First-principles data

1. orthorhombic Nb12PtAl3 (#47): r2SCAN meta-GGA calculated band gap 0.00 eV
2. hexagonal Sr2Mg6Ga3 (#189): r2SCAN meta-GGA calculated band gap 0.00 eV
3. tetragonal RbKNpO4 (#107): HSE06 hybrid DFT calculated band gap 3.53 eV
4. monoclinic Li4VTe3O12 (#3): HSE06 hybrid DFT calculated band gap 2.35 eV
5. SnSiF6 (C2/c): HSE06 hybrid DFT calculated band gap 6.38 eV
6. monoclinic NaLi2Co(CO3)(PO4) (#4): HSE06 hybrid DFT calculated band gap 4.86 eV
7. orthorhombic Sr2Ca5Al2 (#64): r2SCAN meta-GGA calculated band gap 0.00 eV
8. Cs2SrCaBr6 (Fm-3m): HSE06 hybrid DFT calculated band gap 5.56 eV
9. cubic La3Cu3As4 (#220): HSE06 hybrid DFT calculated band gap 0.91 eV
10. triclinic C15H12BrFN2O4 (#1): HSE06 hybrid DFT calculated band gap 3.91 eV
11. cubic Hf2Co (#227): r2SCAN meta-GGA calculated band gap 0.00 eV; vs experiment: band gap = 0 eV (E9_3, a metal, no gap)
12. tetragonal SrPdSnSi2 (#107): HSE06 hybrid DFT calculated band gap 0.00 eV
13. tetragonal CsAgMnSe2 (#119): HSE06 hybrid DFT calculated band gap 2.49 eV
14. CrRuO4 (Cmmm): HSE06 hybrid DFT calculated band gap 0.00 eV
15. orthorhombic La3Ag4Sn2Ge2 (#71): r2SCAN meta-GGA calculated band gap 0.00 eV
16. tetragonal La5Si4 (#92): r2SCAN meta-GGA calculated band gap 0.00 eV